Calculated properties

Compound	Case	Method	Remark	Result
rhombohedral perovskite LaAlO$_{3}$	Cr$_{\mathrm{Al}}$, N↑ − N↓ equivalent to 2 μB at q = +1 and 3 μB at q = 0	HISS	-	ΔQ in the one-dimensional configuration coordinate diagram (+1/0) 1.61 amu^½ Å; peak atomic displacement for the +1/0 charge-state pair 0.09 Å
interstitial In near the interface of amorphous Al2O3 on amorphous InGa3Zn2O8	5.7 Å into the amorphous InGa3Zn2O8 from interface 2, bonded to 6 O at charge +3, bonded to 1 In + 3 O at charge +1	DFT-HSE06	one site in one model; one charge is only metastable; the glass itself may hold the carrier; not converged with the cell's size; this method missed its lab check; includes rebonding	ΔQ = (Σ m$_{i}$ ΔR_i²)^½ between charge states +3 and +1 22.4 amu^½ Å